Si(111)-H surface with 10.4 nm⁻² of additional adsorbed H on top of one H per top Si atom (1.15 nm² surface cell) was studied in rev-vdW-DF2//r2SCAN+rVV10 (remark: a rebuilt layer, which a real surface needn't reach; r2SCAN+rVV10 missed its lab check on level shifts), where its shift of the vacuum level from the unmodified surface (against the potential deep in the slab) equals -0.05 eV.
The reaction Ru(dmbd)(CO)3 → Ru(dmbd)(CO)2* + CO* (Ru(dmbd)(CO)3 = tricarbonyl(2,3-dimethylbutadiene)ruthenium) at a full inhibitor layer of acetylacetone (enol) (bound by Hacac → C5H7O2* + ½ H2; 2.5 per nm²), less one molecule per cell, on bare ruthenium(0001) (1.57 nm² supercell) was studied in rev-vdW-DF2//r2SCAN+rVV10 (remark: not checked against measurements), where its reaction energy (from the separated reactants to the adsorbed products) equals -2.79 eV.
CH3C(CH2)CH3(ads) → CH3C(CH2)CH2(ads) + H(ads) on ε-TaN(10-11) (N termination) was studied in optB88-vdW//rev-vdW-DF2 (remark: not checked against measurements), where its reaction energy (each species adsorbed separately) equals -0.63 eV.
an adlayer of NH2 on Al-terminated γ-TiAl(110) (1.37 nm² cell) was studied in r2SCAN+rVV10//rev-vdW-DF2 (remark: not checked against measurements; the slab's lower magnetic state isn't used), where its mean formation energy per adsorbate (0.7 per nm², against NH3(g) and H2(g)) equals -1.05 eV, its mean formation energy per adsorbate (2.9 per nm², against NH3(g) and H2(g)) equals -0.94 eV, its mean formation energy per adsorbate (4.4 per nm², against NH3(g) and H2(g)) equals -0.89 eV and its mean formation energy per adsorbate (10.2 per nm², against NH3(g) and H2(g)) equals -0.74 eV.
one added water molecule (whole or as two hydroxyls) in amorphous In-Zn oxide (In:Zn = 1:3) (Fermi level at the conduction band minimum, against water vapour) was studied in DD-PBE0 (remark: a learned potential made the glass; not checked against measurements, and a related check on crystals missed; without dispersion), where its standard deviation over sites beside voids of the formation energy (charge 0, as two hydroxyls) equals 0.27 eV.
Within r2SCAN ΔSCF on r2SCAN+rVV10 geometries, a C atom (in C6H17N2OZr; bonded to 3 H and N; C-N 1.44 Å) of the adsorbed product of the step O-Zr(NEtMe)3* + H2O → O-Zr(NEtMe)2(OH)* + HNEtMe (earlier: Zr(NEtMe)4 binds at O-H and loses NEtMe as HNEtMe) on α-cristobalite SiO2(101) with 4.9 Q³ silanols/nm² (surface concentration Γ = 0.61 nm⁻²) (remark: not checked against measurements; the product may have lower forms) is found to have a core-level C 1s binding-energy shift (relative to C bonded to 3 H and N in gaseous Zr(NEtMe)4) of -0.03 eV, an initial-state part of the C 1s shift (relative to C bonded to 3 H and N in gaseous Zr(NEtMe)4) of 0.29 eV and a final-state (screening) part of the C 1s shift (relative to C bonded to 3 H and N in gaseous Zr(NEtMe)4) of -0.32 eV.
Within scalar-relativistic Hartree-Fock, an isolated neutral Mg–Au atom pair (head-on impact, CM-frame energies, lowest electronic state obtained) (remark: not checked against measurements) is found to have a distance of closest approach (at 1000 eV) of 0.557 Å and a distance of closest approach (at 3000 eV) of 0.3853 Å.
Within RPBE//rev-vdW-DF2, CoSi (201) (P2_13, cubic) (outer planes as cut: Co/Co/Si/Si at depths of 0.0/0.2/0.3/0.6 Å) (remark: not checked against measurements) is found to have a work function of 4.26 eV. As measured, CoSi (P213) has a work function of 4.87 eV (polycrystal).
Within r2SCAN-D4/SMD//B3LYP-D4, the oxidative attack of H2O2 on the Ge–Si bond of the Ge(SiH3)(OH)2–SiH3 cluster model of SiGe in water (3 additional explicit water molecules, 1 M etchant, stepwise oxidation, alternative to the lowest pathway found) (remark: this method missed its lab check; ωB97M-V's barriers for Ge and SiGe are far above those from measured etch rates) is found to have a Gibbs energy barrier at 25 °C (largest rise from the reactants or any minimum reached first) of 67.5 kJ/mol.
Within r2SCAN-D4//ωB97X-D3(BJ), the gas-phase dissociative electron attachment e⁻ + SnH3(iPr) → SnH3 + iPr⁻ (remark: not checked against measurements) is found to have a thermochemical threshold energy at 0 K of 2.69 eV.
Within transition-state theory on RPBE with r2SCAN+rVV10's prefactor, an isolated rhenium adatom at an A step on Re(0001) (remark: the same calculation in r2SCAN+rVV10 missed its lab check on barriers) is found to have a rate per path of hopping on the terrace (25 °C) of 160 s⁻¹, a rate per path of hopping on the terrace (100 °C) of 18000 s⁻¹, a rate per path of hopping on the terrace (250 °C) of 4.1e+06 s⁻¹ and a rate per path of hopping on the terrace (400 °C) of 8.3e+07 s⁻¹.
Within r2SCAN+rVV10, one Zr atom on free-standing monolayer 1T-PtSe2 with one Se vacancy in the upper face (where it lands from above) is found to have a Bader charge of Zr of 1.75 e, a Hirshfeld moment of Zr of 0.00 μB, a net spin moment of 0 μB and a shortest Zr-Pt distance of 2.51 Å.
Within CCSD(T)//ωB97X-D3(BJ), gaseous BCl2(NMe3) (name: dichloro(trimethylamine)boron) (remark: not checked against measurements) is found to have a vertical ionization energy of 6.33 eV, an adiabatic ionization energy of 5.16 eV, an adiabatic electron affinity (the anion is in loosely held pieces) of 0.13 eV and an anion vertical detachment energy (the anion is in loosely held pieces) of 2.38 eV.
the gas-phase reaction Cd(NEtMe)2 → CdH(NEtMe) + MeN=CHMe was studied in ωB97M-V//PBE0-D3(BJ) in PySCF (remark: not checked against measurements), where its reaction enthalpy at 298 K equals 44.7 kJ/mol.
gaseous TaCl2(OH) (name: dichloro(hydroxo)tantalum) was studied in ωB97X-D3(BJ) (remark: a ground state's spin is unsure), where its zero-point energy equals 0.395 eV, its lowest harmonic wavenumber equals 87 cm-1 and its highest harmonic wavenumber equals 4003 cm-1.
A Ti atom (bonded to 4 O, and to 3 O of the surface) of intact adsorbed Ti(OiPr)4 on bare α-Al2O3(0001) (coverage 0.73 per nm²) was studied in HSE06 ΔSCF on r2SCAN+rVV10 geometries (remark: its lab check passed, but had no case like this; its calibration, in a metal, may not carry over; less sure, as electrons probably drifted into a level that the hole pulls down; less sure for a transition metal in a compound), where its core-level Ti 2p3/2 binding energy (from the vacuum level of the adsorbate-free surface, calibrated to one measured line) equals 463.79 eV.
Within HSE06, the N-O pair (N_C–O_i) in 4H-SiC (4H polytype, charge 0, spin 1/2, on the quasi-cubic site of C, about Cs symmetry, nucleus: Si with 1 O at 1.62 Å, 2 C at 1.85 Å and 1 N at 1.95 Å, with the most spin) (remark: this charge is never the stable one; the isotropic part lacks core polarization) is found to have an isotropic ²⁹Si hyperfine coupling a of -274 MHz and an axial ²⁹Si hyperfine coupling b (A∥ = a + 2b) of -30.6 MHz.
the dissociation of adsorbed Al(C2H5)F into adsorbed Al(C2H5) and F on the Al/Rh-terminated RhAl(110) surface was studied in harmonic transition-state theory on r2SCAN+rVV10//rev-vdW-DF2 (remark: the same calculation in rev-vdW-DF2 missed its lab check on barriers), where its log10 of the forward rate constant in s⁻¹ (200 °C) equals 3.6, its log10 of the forward rate constant in s⁻¹ (300 °C) equals 5.3, its log10 of the forward rate constant in s⁻¹ (400 °C) equals 6.4 and its log10 of the backward rate constant in s⁻¹ (300 °C, per site at unit coverages) equals 10.8.
a free-standing rock-salt (Fm-3m) MgO(210) slab with 16 cation layers (clean surface) was studied in one-shot HSE06 on r2SCAN+rVV10 orbitals and geometries (remark: this method missed its lab check; the k-mesh can miss a band edge), where its ionisation energy (from the bulk band edge, mean of both faces) equals 6.39 eV.
An O atom (neighbours Ga at 1.93 Å (which has 4 O), Ga at 2.02 Å (4 O), Zn at 2.07 Å (5 O), In at 2.30 Å (5 O); 2.9 Å from the defect) at an O vacancy (charge +2; the missing O was bonded to 2 Ga and 1 Zn; nearest metals Zn at 2.2 Å, Ga at 2.3 Å, Ga at 2.6 Å, Zn at 3.3 Å and Zn at 3.5 Å) in a-In–Ga–Zn–O with cation ratio In:Ga:Zn = 1:2:1 was studied in LAK with a full core hole on r2SCAN geometries (remark: such values missed their lab check; a learned potential made the glass), where its shift of the onset of the O K-edge absorption (relative to the same atom without the defect) equals -0.20 eV and its shift of the centroid of the O K-edge absorption (relative to the same atom without the defect) equals 0.03 eV.
A surface Ti atom (bonded to 8 Si, and to Cl of the adsorbate; 0.1 Å above the adsorbate-free surface's top heavy atom) beside reacted Si2Cl6 (split into Cl2Si2 (on Si and Ti), 3 × Cl (on Ti) and Cl (on Si and Ti)) on clean C54-TiSi2(001) (surface concentration Γ = 0.64 nm⁻²) was studied in RPBE ΔSCF on r2SCAN+rVV10 geometries (remark: its lab check passed, but had no case like this; the thin slab distorts; the surface is metastable, as it has a lower form; its calibration, in a metal, may not carry over; other products may be lower), where its core-level Ti 2p3/2 binding energy (from the Fermi level, calibrated to one measured line) equals 454.16 eV.
Within HSE06 on r2SCAN geometries, an O atom (bonded to 2 Ga and 1 Zn; 3.04 Å from the defect) at an O vacancy holding one H (charge -1; as H on metal; the missing O was bonded to 3 Ga; nearest metals Ga at 1.8 Å, Ga at 2.4 Å, Ga at 2.5 Å, Ga at 2.6 Å and Zn at 3.0 Å) in a-GaZnO (Ga:Zn = 2:1) (remark: such values missed their lab check; a learned potential made the glass; metals trap two of the electrons, and in HSE06 such forms are almost never as stable as charge +1) is found to have a quadrupole coupling C_Q of ¹⁷O of 6.31 MHz.
Within LAK on r2SCAN geometries, an In atom (bonded to 5 O; 2.71 Å from the defect) at an O vacancy holding two H (charge +2; as one H on metal and a hydroxyl; the missing O was bonded to 2 In, 1 Ga and 1 Zn; nearest metals Ga at 1.7 Å, Zn at 2.2 Å, In at 2.3 Å, In at 2.3 Å and In at 3.7 Å) in a-InGaZnO4 model prepared by cooling at 270 K/ps (remark: such values missed their lab check, which had only other elements; a learned potential made the glass) is found to have a quadrupole coupling C_Q of ¹¹⁵In of -333 MHz.
an intrinsic stacking fault parallel to (111) in randomly alloyed cubic (zinc-blende) GaAs0.5P0.5 (local composition same as the bulk alloy (unsegregated)) was studied in r²SCAN, where its expansion normal to the fault equals 0.033 Å.